Calculated properties

* NpSeO5 (P21/m), sheet, 2 layers: HSE06+D3(BJ) magnetic moment per atom 0.14 μ_B/atom
* Ni5 Si1 (No. 65): LDA+SOC magnetic moment per atom 0.00 μ_B/atom
* Au1 Co3 Sn2, film, in (10-10) orientation,, slab thickness of about 11 Å, indexed in the ordered cell, Sn atoms nearest the surface replaced with Bi: vdW-DF-cx magnetic moment per atom 0.32 μ_B/atom
* Cd1 Cr1 I1 O6 (No. 149), (11-20) face, slab thickness = 5.1 Å: HSE06 (remark: not the ground state) magnetic moment per atom 0.11 μ_B/atom
* Ge2 Ir2 Nd1 (No. 129): LDA+U magnetic moment per atom 0.62 μ_B/atom
* N2 P1 U2 (No. 164): optPBE-vdW magnetic moment per atom 0.28 μ_B/atom
* Ni: r2SCAN magnetic moment per atom 0.72 μ_B/atom; vs measured: saturation moment per atom = 0.606 μB (extrapolated to 0 K)
* Co2 Nb1 Ni1 (No. 166), (0001) face, slab thickness = 12.3 Å: PBEsol magnetic moment per atom 0.26 μ_B/atom
* Co1 F2 O6 S2 (No. 147), free-standing 2D crystal, 2 layers thick: r²SCAN+rVV10 magnetic moment per atom 0.27 μ_B/atom
* Ag2 Cu3 F8 (No. 12), (110) face, slab thickness = 5.1 Å: HSE12s magnetic moment per atom 0.23 μ_B/atom
* Fe1 Ga1 Ir1 Ti1 (No. 216), (110) face, slab thickness = 6.3 Å: PBEsol magnetic moment per atom 0.32 μ_B/atom
* Heusler Zr2TiAl: r2SCAN magnetic moment per atom 0.62 μ_B/atom
* Al3 Fe4 Mn1 (No. 123), (110) face, slab thickness = 6.0 Å: HSE06 magnetic moment per atom 1.72 μ_B/atom
* Al1 Co2 Ni1 (No. 119), (100) face, slab thickness = 9.1 Å: r2SCAN magnetic moment per atom 0.83 μ_B/atom
* Co1 Cu5 Ni4 (No. 12), (100) face, slab thickness = 12.4 Å: PBEsol magnetic moment per atom 0.34 μ_B/atom
* B3 Nd1 O6 (No. 15): BEEF-vdW magnetic moment per atom 0.30 μ_B/atom